crystal & case & method & remark & heat of reaction at 298 K (ΔH) [eV] \\
\hline
net reaction MoBr$_{4}$(gas) + 2 Al(CH$_{3}$)$_{3}$(gas) → Mo(solid) + 2 Al(CH$_{3}$)Br$_{2}$(gas) + 2 C$_{2}$H$_{6}$(gas) & - & ωB97M(2) with measured sublimation enthalpies & the same calculation in ωB97M-V missed its lab check & -5.37 \\
reaction Ru(acac)3(g) + 3/2 BH3(g) → Ru(s) + 3/2 BH2OC(CH3)(CHC(CH3)(O))(g) + 3/2 Hacac(g) & Hacac: acetylacetone (enol), acac: acetylacetonate & ωB97M(2) with measured sublimation enthalpies & the same calculation in ωB97M-V missed its lab check & -3.44 \\
reaction Rh(C2H4)2(acac)(g) + 23/4 O2(g) → Rh(s) + 2 C2H4(g) + 5 CO2(g) + 7/2 H2O(g) & acac: acetylacetonate & ωB97M(2) with measured sublimation enthalpies & the same calculation in ωB97M-V missed its lab check & -24.78 \\